First-principles data

When an In atom (bonded to 6 O; 3.50 Å from the defect) at an O vacancy with one H 3.2 Å away (charge -1; as H on metal; the missing O was bonded to 2 In, 1 Ga and 1 Zn; the metals nearest to the vacant site are Ga at 1.5 Å, In at 1.9 Å, In at 2.1 Å, Ga at 3.7 Å and In at 3.8 Å) in amorphous mixed oxide of indium, gallium and zinc in the atomic proportions 4:1:1 is calculated with HSE06 on r²SCAN geometries (remark: such values missed their lab check, which had only other elements; a learned potential made the glass; it may ionize in a larger cell; metals trap two of the electrons, and in HSE06 such forms are almost never as stable as charge +1; includes a lasting rearrangement of the glass), the quadrupole coupling C_Q of ¹¹⁵In is -174 MHz.
When an α-In2Se3-type monolayer of AlInSe2Te (Se-Al-Te-In-Se from the bottom) (the polar form is the one with its fourfold metal below, in a form that is polar, but stacked as AbBaC, on its own relaxed lattice) is calculated with GGA-PBEsol (remark: not checked against measurements; rough, as the gap is nearly or fully closed; the gap closes away from the polar form, so it's sensitive to the k-mesh; the polar form is unstable), the energy relative to the polar form is -14.88 meV per 5-atom cell.